Simulation summary

According to DFT-LDA, a Si dopant on a P site in a sheet of Fe<sub>2</sub>PCl (11.1% Si) (remark: doubtful) has a vacuum work function of 5.50 eV. According to PBE+D3(BJ), the (101) facet of LaCuSbO (P4/nmm) (7.6 Å film) has a vacuum work function of 2.51 eV. According to DFT (PBE), a Br dopant on a S site in a sheet of GeS (1 in 16) has a vacuum work function of 4.06 eV. According to LDA+SOC, the (110) surface of rock-salt LaP (Fm-3m) (12.7 Å film) has a vacuum work function of 3.54 eV. At the DFT-LDA level, the (11-20) facet of Sr<sub>2</sub>N (R-3m) (3.8 Å film) (remark: doubtful) shows a vacuum work function of 2.03 eV. According to vdW-DF-C09, a (0001) thin film of Ag (about 14 Å thick, with Ti for the outermost Ag) has a vacuum work function of 3.93 eV. According to RPBE, a (11-20) thin film of TaN (about 7 Å thick) has a vacuum work function of 4.31 eV. At the DFT (PBEsol) level, a (110) thin film of TaAl (about 12 Å thick ({100} on the underlying cubic axes)) shows a vacuum work function of 4.23 eV.